First-principles data

Q: What does r2SCAN-D4//ωB97X-D3(BJ) give for the gas-phase dissociative electron attachment e⁻ + ZnF(acac) → ZnF + acac⁻ (acac: acetylacetonato) (remark: not checked against measurements)?
A: The thermochemical threshold energy at 0 K is 1.29 eV.

Q: What does CCSD(T)//ωB97X-D3(BJ) give for the gas-phase dissociative ionization e⁻ + ScMe2(OH) → ScMe2⁺ + OH + 2 e⁻ (remark: not checked against measurements)?
A: The thermochemical threshold energy at 0 K is 11.81 eV.

Task: estimate the r2SCAN-D4//ωB97X-D3(BJ) result for the gas-phase dissociative ionization e⁻ + Al(iPr) → Al + iPr⁺ + 2 e⁻ (remark: not checked against measurements).
Answer: thermochemical threshold energy at 0 K 9.68 eV

Task: estimate the r2SCAN-D4//ωB97X-D3(BJ) result for the dissociative (e,2e) reaction of gas-phase MoI$_{5}$ leading to neutral MoI$_{4}$ and the I⁺ ion (remark: not checked against measurements; includes a large, rough spin-orbit shift).
Answer: thermochemical threshold energy at 0 K 11.09 eV

Task: estimate the CCSD(T)//ωB97X-D3(BJ) result for F⁻ production by DEA to gas-phase SF$_{4}$ with SF$_{3}$ as the neutral fragment (remark: not checked against measurements).
Answer: thermochemical threshold energy at 0 K 0.73 eV

Task: estimate the r2SCAN-D4//ωB97X-D3(BJ) result for the gas-phase dissociative ionization e⁻ + H2CS → HCS + H⁺ + 2 e⁻ (remark: not checked against measurements).
Answer: thermochemical threshold energy at 0 K 17.33 eV

Q: What does B2GP-PLYP-D3(BJ)//ωB97X-D3(BJ) give for the gas-phase ion-pair formation e⁻ + B(OiPr) → B⁻ + OiPr⁺ (rearranged) + e⁻ (remark: not checked against measurements)?
A: The thermochemical threshold energy at 0 K is 11.69 eV.

Task: estimate the B2GP-PLYP-D3(BJ)//ωB97X-D3(BJ) result for CoH$_{2}$⁻ formation by electron attachment to gas-phase CoH$_{2}$F with loss of a neutral fluorine atom (remark: not checked against measurements; a ground state's spin is unsure; a species has a lower, rearranged form).
Answer: thermochemical threshold energy at 0 K 1.78 eV

Task: estimate the r2SCAN-D4//ωB97X-D3(BJ) result for dissociative ionization of gaseous Ru(CO)$_{2}$ by electron impact to give Ru(CO) + CO⁺ + 2 e⁻ (remark: not checked against measurements).
Answer: thermochemical threshold energy at 0 K 15.90 eV

Task: estimate the B2GP-PLYP-D3(BJ)//ωB97X-D3(BJ) result for the gas-phase dissociative electron attachment e⁻ + CHF2CF2CH2F → CH2FCF2⁻ (as loosely held pieces) + CHF2 (parent molecule: 1,1,2,2,3-pentafluoropropane) (remark: not checked against measurements).
Answer: thermochemical threshold energy at 0 K 1.62 eV

Task: estimate the r2SCAN-D4//ωB97X-D3(BJ) result for the gas-phase dissociative ionization e⁻ + SbCl2(OEt) → SbCl(OEt)⁺ + Cl + 2 e⁻ (remark: not checked against measurements).
Answer: thermochemical threshold energy at 0 K 11.07 eV

Q: What does ωB97M-V//ωB97X-D3(BJ) give for the gas-phase dissociative ionization e⁻ + TeCl(OiPr) → TeCl⁺ + OiPr + 2 e⁻ (remark: not checked against measurements)?
A: The thermochemical threshold energy at 0 K is 11.13 eV.

Q: What does ωB97M-V//ωB97X-D3(BJ) give for the gas-phase dissociative ionization e⁻ + SnMeF3 → SnF3⁺ + CH3 + 2 e⁻ (remark: not checked against measurements)?
A: The thermochemical threshold energy at 0 K is 13.20 eV.

Task: estimate the r2SCAN-D4//ωB97X-D3(BJ) result for the gas-phase dissociative ionization e⁻ + W(NtBu) → W + NtBu⁺ (rearranged) + 2 e⁻ (remark: not checked against measurements; a ground state's spin is unsure).
Answer: thermochemical threshold energy at 0 K 10.78 eV

Q: What does PBE0-D3(BJ)//ωB97X-D3(BJ) give for the gas-phase dissociative electron attachment e⁻ + AsH2(OMe) → AsH2⁻ + OCH3 (remark: not checked against measurements)?
A: The thermochemical threshold energy at 0 K is 1.49 eV.

Q: What does B2GP-PLYP-D3(BJ)//ωB97X-D3(BJ) give for the gas-phase ion-pair formation e⁻ + Cu(C2H4) → Cu⁻ + C2H4⁺ + e⁻ (remark: not checked against measurements)?
A: The thermochemical threshold energy at 0 K is 9.44 eV.